compound; symmetry; case; theory; remark; density of states within about 0.4 eV of the Fermi energy [states/eV per atom]
SrIn5; P6/mmm; -; HISS; doubtful; 0.492
Cu3SbS4; Pmn21; Bi substituting for Sb, 1 in 4; PBEsol; -; 0.411
Hf2Au2In; P4_2/mnm; substitutional tin impurity at the indium site (SnIn), site fraction 1/8; HSE06; -; 0.433
SrIrIn6; Pmma; neutral missing strontium atom (VSr), 32-site supercell; HSE06; -; 0.263
T′-La2CuO4; I4/mmm; substitutional niobium impurity at the lanthanum site (NbLa), site fraction 1/10; r2SCAN+SOC; -; 0.093
Au3AgSn3; R-3; -; r2SCAN+D3(BJ); -; 0.331
InGaB3Sb5; Cm; -; r2SCAN-L; -; 0.084
TaIr7; Fm-3m; -; r2SCAN; -; 0.704